Ti3Pd (Pm-3n): theory against experiment

### Lattice constant a
| source | value | notes |
|---|---|---|
| r²SCAN | 5.041 Å | calculated |
| experiment | 5.055 Å | A15 |